Simulation summary

1. A15-type V3Ge, indium dopant on a vanadium site, substituted fraction x = 1/24: PBEsol density of states within about 0.4 eV of the Fermi energy 1.002 states/eV per atom
2. ZrTaSi (P4/nmm): HSE03+SOC density of states within about 0.4 eV of the Fermi energy 0.372 states/eV per atom
3. NpP (neptunium monophosphide) (Pm-3m): LDA (VWN) density of states within about 0.4 eV of the Fermi energy 2.435 states/eV per atom, spin polarization P close to the Fermi level 83.18 %, highest spin moment of any atom 3.397 μB; vs experiment: NpP (NaCl type, Fm-3m): ordered moment = 2.3 μB (for Np, larger of two moments in 3+3- structure)
4. Sr4Cu3Ga (Pmm2), neutral Sr vacancy (next to 6 Cu, 1 Ga and 6 Sr), 32-atom cell: vdW-DF3-opt1 density of states within about 0.4 eV of the Fermi energy 0.663 states/eV per atom
5. Sc4GeAs2Se (P2/m), titanium dopant on a scandium site (next to 3 As, 1 Ge and 2 Se), 25% Ti-doped: HSE06 density of states within about 0.4 eV of the Fermi energy 0.260 states/eV per atom
6. CaSc2In9 (P4/mmm): MGGAC density of states within about 0.4 eV of the Fermi energy 0.433 states/eV per atom
7. Hf3ZrTaS10 (P3m1), neutral missing sulfur atom (site 5 of 10), 45-atom simulation cell: r²SCAN+D3(BJ) density of states within about 0.4 eV of the Fermi energy 0.332 states/eV per atom
8. La6InPbGe (P-6): vdW-DF-C09 density of states within about 0.4 eV of the Fermi energy 1.266 states/eV per atom